Calculated properties

With RPBE ΔSCF on r2SCAN+rVV10 geometries, we obtain for a C atom (bonded to 2 C, and to 3 Cu of the surface; one of 2 alike) of intact adsorbed 3-hexyne on adsorbate-free Cu (111) facet (coverage 0.67 × 10¹⁴ cm⁻²) (remark: its lab check passed, but had no case like this) an E$_{B}$(C 1s) (E$_{F}$ = 0, calibrated to one experimental line) of 283.73 eV.
Calculations on a C atom (in C4H10O2P; bonded to 2 H and 2 C; one of 2 alike) of reacted BuPO3H2 (split into C4H10O2P (on W) and OH (on W)) on adsorbate-free W (110) facet (coverage 0.67 × 10¹⁴ cm⁻²) with RPBE ΔSCF on r2SCAN+rVV10 geometries (remark: its lab check passed, but had no case like this; other products may be lower) yield an E$_{B}$(C 1s) (E$_{F}$ = 0, calibrated to one experimental line) of 284.57 eV.
Calculations on a C atom (in C3H9Si; bonded to 3 H and Si; one of 3 alike) of reacted SiHMe3 (split into C3H10OSi (with OH from the slab, with no bond to the surface) and H (on Si)) on (100) surface of Si$_{0.5}$Ge$_{0.5}$ with each dimer capped by OH at silicon and H at germanium, the groups alternating sides along the row (coverage 0.82 × 10¹⁴ cm⁻²) with HSE06 ΔSCF on r2SCAN+rVV10 geometries (remark: its lab check passed, but had no case like this; one random arrangement of the alloy; other products may be lower) yield a C 1s binding energy (referenced to the vacuum level of the adsorbate-free surface, calibrated to one measured line) of 288.74 eV.
Calculations on a C atom (bonded to 3 H and Si; one of 6 alike) of intact adsorbed SiMe3(NHSiMe3) on clean hexagonal La$_{2}$O$_{3}$(0001) (coverage 0.83 × 10¹⁴ cm⁻²) with r2SCAN ΔSCF on r2SCAN+rVV10 geometries (remark: its lab check passed, but had no case like this; a little less sure, as it converged slowly) yield a C 1s binding energy (referenced to the vacuum level of the adsorbate-free surface, calibrated to one measured line) of 289.15 eV.
With HSE06 ΔSCF on r2SCAN+rVV10 geometries, we obtain for a C atom (in CHO2; bonded to H and 2 O) of reacted HCOOH (split into CHO2 (on Zn) and H (on O)) on wurtzite ZnO(10-10) hydroxylated to 3.0 terminal and 3.0 bridging OH plus 3.0 adsorbed H$_{2}$O per nm² (coverage 0.75 × 10¹⁴ cm⁻²) (remark: other products may be lower; less sure, as electrons probably drifted into a level that the hole pulls down) a C 1s binding energy (referenced to the vacuum level of the adsorbate-free surface, calibrated to one measured line) of 293.52 eV.
With PBEsol ΔSCF on r2SCAN+rVV10 geometries, we obtain for a C atom (bonded to H, 2 C and Ru; C-C 1.42 to 1.44 Å, C-Ru 2.24 Å; one of 5 alike) of intact adsorbed RuCp2 on adsorbate-free Ir (111) facet (coverage 0.98 × 10¹⁴ cm⁻²) (remark: its lab check passed, but had no case like this; partly dissociated, with a bond stretched by over 18%; at best metastable, as a reacted form is lower; a charge-transfer final state, so the main line may lie higher) an E$_{B}$(C 1s) (E$_{F}$ = 0, calibrated to one experimental line) of 284.64 eV.
With PBEsol ΔSCF on r2SCAN+rVV10 geometries, we obtain for a C atom (in C6H14O3V; bonded to H, O and 2 C; one of 2 alike) of the adsorbed product of the step Si-H* + VO(OiPr)3 → Si-VO(OiPr)2* + iPrOH on H/Si(100)-(2×1) (1 ML, one H per dimer atom) (coverage 0.85 × 10¹⁴ cm⁻²) (remark: its lab check passed, but had no case like this; the product may have lower forms) a C 1s binding energy (referenced to the vacuum level of the adsorbate-free surface, calibrated to one measured line) of 291.26 eV.
Calculations on a C atom (in C5HF6O2; bonded to H and 2 C) of reacted hexafluoroacetylacetone (enol) (split into C5HF6O2 (on Sn) and H (on O)) on bare rutile SnO2(110) (coverage 0.78 per nm²) with HSE06 ΔSCF on r2SCAN+rVV10 geometries (remark: its lab check passed, but had no case like this; other products may be lower) yield a C 1s binding energy (referenced to the vacuum level of the adsorbate-free surface, calibrated to one measured line) of 290.85 eV.
With HSE06 ΔSCF on r2SCAN+rVV10 geometries, we obtain for a C atom (in C9H17N2Zr; bonded to H, 2 C and Zr; one of 5 alike) of the adsorbed product of the step N-H* + ZrCp(NMe2)3 → N-Zr(C5H5)(NMe2)2* + HNMe2 on AlN (10-10) face with all top aluminum sites singly occupied by NH$_{2}$ and all top nitrogen sites singly occupied by hydrogen (coverage 1.08 × 10¹⁴ cm⁻²) (remark: its lab check passed, but had no case like this; the product may have lower forms) a C 1s binding energy (referenced to the vacuum level of the adsorbate-free surface, calibrated to one measured line) of 288.58 eV.
Calculations on a C atom (bonded to 3 H and C) of intact adsorbed BuPO3H2 on adsorbate-free Mo (110) facet (coverage 0.65 × 10¹⁴ cm⁻²) with PBEsol ΔSCF on r2SCAN+rVV10 geometries (remark: its lab check passed, but had no case like this) yield an E$_{B}$(C 1s) (E$_{F}$ = 0, calibrated to one experimental line) of 284.65 eV.
Calculations on a C atom (in C3H7O2V; bonded to 3 H and C; one of 2 alike) of the adsorbed product of the step O-H* + O-VO(OiPr)2* → (O)2VO(OiPr)* + iPrOH (earlier: VO(OiPr)3 binds at O-H and loses OiPr as iPrOH) on amorphous SiO$_{2}$ with 4.1 OH groups/nm² (coverage 0.69 × 10¹⁴ cm⁻²) with HSE06 ΔSCF on r2SCAN+rVV10 geometries (remark: its lab check passed, but had no case like this; one small patch, and a learned potential made the glass; the surface is metastable, as it has a lower form; the product may have lower forms) yield a C 1s binding energy (referenced to the vacuum level of the adsorbate-free surface, calibrated to one measured line) of 290.47 eV.
With PBEsol ΔSCF on r2SCAN+rVV10 geometries, we obtain for a C atom (in C7H11NZr; bonded to H, 2 C and Zr; one of 5 alike) of the adsorbed product of the step O-H* + O-Zr(C5H5)(NMe2)2* → (O)2Zr(C5H5)(NMe2)* + HNMe2 (earlier: ZrCp(NMe2)3 binds at O-H and loses NMe2 as HNMe2) on amorphous InGaZnO$_{4}$ with 6.9 OH groups/nm² (coverage 0.86 × 10¹⁴ cm⁻²) (remark: its lab check passed, but had no case like this; one small patch, and a learned potential made the glass; the surface is metastable, as it has a lower form; the product may have lower forms) a C 1s binding energy (referenced to the vacuum level of the adsorbate-free surface, calibrated to one measured line) of 289.91 eV.
With r2SCAN ΔSCF on r2SCAN+rVV10 geometries, we obtain for a C atom (bonded to 2 H, N and C; one of 4 alike) of intact adsorbed Hf(NEtMe)4 on bare MgO(100) surface (coverage 0.71 × 10¹⁴ cm⁻²) (remark: its lab check passed, but had no case like this) a C 1s binding energy (referenced to the vacuum level of the adsorbate-free surface, calibrated to one measured line) of 290.10 eV.
Calculations on a C atom (bonded to 2 H, C and Al; one of 2 alike) of intact adsorbed AlEt3 on fluorinated monoclinic HfO2(-111), with 18.3 F per nm² (coverage 0.76 per nm²) with r2SCAN ΔSCF on r2SCAN+rVV10 geometries (remark: its lab check passed, but had no case like this; the surface is metastable, as it has a lower form; partly dissociated, with a bond stretched by over 18%; a bond of the surface opens) yield a C 1s binding energy (referenced to the vacuum level of the adsorbate-free surface, calibrated to one measured line) of 289.50 eV.
With r2SCAN ΔSCF on r2SCAN+rVV10 geometries, we obtain for a C atom (bonded to 2 H, N and C; one of 4 alike) of intact adsorbed SiH2(NEt2)2 on adsorbate-free Ru (0001) facet (coverage 0.63 × 10¹⁴ cm⁻²) (remark: its lab check passed, but had no case like this; at best metastable, as a reacted form is lower) an E$_{B}$(C 1s) (E$_{F}$ = 0, calibrated to one experimental line) of 285.15 eV.
Calculations on a C atom (in a molecule with no bond to the surface; bonded to 3 H and C; one of 6 alike) of intact adsorbed SiH2(NHtBu)2 on hydroxylated α-Al$_{2}$O$_{3}$(0001) (15.3 bridging OH/nm²) (coverage 0.73 × 10¹⁴ cm⁻²) with PBEsol ΔSCF on r2SCAN+rVV10 geometries (remark: its lab check passed, but had no case like this) yield a C 1s binding energy (referenced to the vacuum level of the adsorbate-free surface, calibrated to one measured line) of 289.41 eV.
Calculations on a C atom (bonded to 3 H and In; 1.3 Å above the adsorbate-free surface's top heavy atom) of intact adsorbed InMe3 on hydroxylated (-111) surface of monoclinic ZrO$_{2}$ with 4.5 bridging OH groups per nm² (coverage 0.75 × 10¹⁴ cm⁻²) with r2SCAN ΔSCF on r2SCAN+rVV10 geometries (remark: its lab check passed, but had no case like this; a bond of the surface opens) yield a C 1s binding energy (referenced to the vacuum level of the adsorbate-free surface, calibrated to one measured line) of 288.05 eV.
With PBEsol ΔSCF on r2SCAN+rVV10 geometries, we obtain for a surface C atom (bonded to 3 C, and to Hf of the adsorbate; 0.1 Å above the adsorbate-free surface's top heavy atom) beside the adsorbed product of the step C-H* + Hf(NMe2)4 → C-Hf(NMe2)3* + HNMe2 on diamond(111), with one H on each top C atom (coverage 1.14 per nm²) (remark: its lab check passed, but had no case like this; the product may have lower forms) a C 1s binding energy (referenced to the vacuum level of the adsorbate-free surface, calibrated to one measured line) of 287.15 eV and a C 1s CLS relative to the substrate component of -1.23 eV.
With PBEsol ΔSCF on r2SCAN+rVV10 geometries, we obtain for a C atom (in C3H9Si; bonded to 3 H and Si; one of 3 alike) of reacted SiMe3Cl (split into C3H9Si (on O) and Cl (on In)) on hydroxylated (111) surface of bixbyite-type In$_{2}$O$_{3}$ with a bridging OH coverage of 3.4 nm⁻² (coverage 0.56 × 10¹⁴ cm⁻²) (remark: its lab check passed, but had no case like this; other products may be lower) a C 1s binding energy (referenced to the vacuum level of the adsorbate-free surface, calibrated to one measured line) of 287.94 eV.
With RPBE ΔSCF on r2SCAN+rVV10 geometries, we obtain for a C atom (in C2H6N; bonded to 3 H and N; one of 2 alike) of the adsorbed product of the step Ti(NMe2)4 → Ti(NMe2)3* + NMe2* on adsorbate-free Ni (111) facet (coverage 1.20 × 10¹⁴ cm⁻²) (remark: its lab check passed, but had no case like this; the product may have lower forms) an E$_{B}$(C 1s) (E$_{F}$ = 0, calibrated to one experimental line) of 285.01 eV.
Calculations on a C atom (bonded to H, N and C; one of 2 alike) of intact adsorbed pyrrole on bare anatase TiO2(101) (coverage 0.86 per nm²) with HSE06 ΔSCF on r2SCAN+rVV10 geometries yield a C 1s binding energy (referenced to the vacuum level of the adsorbate-free surface, calibrated to one measured line) of 290.46 eV.
Calculations on a C atom (in C4H10AlO; bonded to H, O and 2 C) of the adsorbed product of the step Ge-H* + AlMe2(OiPr) → Ge-AlMe(OiPr)* + CH4 on H/Ge(100)-(2×1) (1 ML, one H per dimer atom) (coverage 0.78 × 10¹⁴ cm⁻²) with PBEsol ΔSCF on r2SCAN+rVV10 geometries (remark: its lab check passed, but had no case like this; the product may have lower forms) yield a C 1s binding energy (referenced to the vacuum level of the adsorbate-free surface, calibrated to one measured line) of 290.84 eV.
With RPBE ΔSCF on r2SCAN+rVV10 geometries, we obtain for a C atom (bonded to H and 2 C, and to 2 Ta of the surface) of intact adsorbed acetylacetone (enol) on adsorbate-free Ta (110) facet (coverage 0.81 × 10¹⁴ cm⁻²) (remark: its lab check passed, but had no case like this) an E$_{B}$(C 1s) (E$_{F}$ = 0, calibrated to one experimental line) of 284.29 eV.
With r2SCAN ΔSCF on r2SCAN+rVV10 geometries, we obtain for a C atom (in C6H14N; bonded to H, N and 2 C; one of 2 alike) of the adsorbed product of the step SiH3(NiPr2) → SiH3* + NiPr2* on bare TiN(100) (coverage 0.86 per nm²) (remark: its lab check passed, but had no case like this; the product may have lower forms; the hole is probably overscreened in this small cell) an E$_{B}$(C 1s) (E$_{F}$ = 0, calibrated to one experimental line) of 286.38 eV.
Calculations on a C atom (bonded to H and 2 C; one of 5 alike) of intact adsorbed aniline on amorphous Si$_{3}$N$_{4}$ surface bearing 4.3 F nm⁻² and 4.3 NH nm⁻² (coverage 0.86 × 10¹⁴ cm⁻²) with HSE06 ΔSCF on r2SCAN+rVV10 geometries (remark: its lab check passed, but had no case like this; one small patch, and a learned potential made the glass; the surface is metastable, as it has a lower form) yield a C 1s binding energy (referenced to the vacuum level of the adsorbate-free surface, calibrated to one measured line) of 290.01 eV.
With r2SCAN ΔSCF on r2SCAN+rVV10 geometries, we obtain for a C atom (in C6H18N3Ti; bonded to 3 H and N; one of 6 alike) of the adsorbed product of the step Ti(NMe2)4 → Ti(NMe2)3* + NMe2* on adsorbate-free Pd (111) facet (coverage 0.95 × 10¹⁴ cm⁻²) (remark: its lab check passed, but had no case like this; the product may have lower forms) an E$_{B}$(C 1s) (E$_{F}$ = 0, calibrated to one experimental line) of 285.29 eV.
With r2SCAN ΔSCF on r2SCAN+rVV10 geometries, we obtain for a C atom (in C5H16NSi, which has no bond to the surface; bonded to 3 H and N; one of 2 alike) of reacted SiMe3(NMe2) (turned into C5H16NSi (with H from the slab, with no bond to the surface)) on GaAs(100)-(2×2), ending in As dimers with one H each (coverage 0.78 × 10¹⁴ cm⁻²) (remark: its lab check passed, but had no case like this; other products may be lower) a C 1s binding energy (referenced to the vacuum level of the adsorbate-free surface, calibrated to one measured line) of 291.77 eV.
Calculations on a C atom (bonded to H and 2 C, and to Co of the surface; one of 2 alike) of intact adsorbed Mo(C6H6)2 on adsorbate-free Co (0001) facet (coverage 1.19 × 10¹⁴ cm⁻²) with r2SCAN ΔSCF on r2SCAN+rVV10 geometries (remark: its lab check passed, but had no case like this; partly dissociated, with a bond stretched by over 18%) yield an E$_{B}$(C 1s) (E$_{F}$ = 0, calibrated to one experimental line) of 283.72 eV.
Calculations on a C atom (bonded to 3 H and Si; one of 3 alike) of intact adsorbed SiMe3Cl on bare (11-20) face of 4H-SiC (coverage 0.93 × 10¹⁴ cm⁻²) with HSE06 ΔSCF on r2SCAN+rVV10 geometries (remark: its lab check passed, but had no case like this; at best metastable, as a reacted form is lower) yield a C 1s binding energy (referenced to the vacuum level of the adsorbate-free surface, calibrated to one measured line) of 290.21 eV and a C 1s CLS relative to the substrate component of 2.31 eV.
Calculations on a C atom (bonded to H and 2 C, and to Rh of the surface; one of 3 alike) of intact adsorbed Ru(EtCp)2 on bare Rh(111) (coverage 1.01 per nm²) with PBEsol ΔSCF on r2SCAN+rVV10 geometries (remark: its lab check passed, but had no case like this; partly dissociated, with a bond stretched by over 18%) yield an E$_{B}$(C 1s) (E$_{F}$ = 0, calibrated to one experimental line) of 284.25 eV.
With r2SCAN ΔSCF on r2SCAN+rVV10 geometries, we obtain for a C atom (bonded to O and Mo; one of 3 alike) of intact adsorbed Mo(CO)6 on adsorbate-free Pt (111) facet (coverage 0.94 × 10¹⁴ cm⁻²) (remark: its lab check passed, but had no case like this; at best metastable, as a reacted form is lower) an E$_{B}$(C 1s) (E$_{F}$ = 0, calibrated to one experimental line) of 285.78 eV.
With PBEsol ΔSCF on r2SCAN+rVV10 geometries, we obtain for a C atom (bonded to H and 2 C; one of 4 alike) of intact adsorbed benzotriazole on clean CoSi$_{2}$(111) surface with Si–Co–Si trilayer termination (coverage 0.91 × 10¹⁴ cm⁻²) (remark: its lab check passed, but had no case like this) an E$_{B}$(C 1s) (E$_{F}$ = 0, calibrated to one experimental line) of 284.66 eV.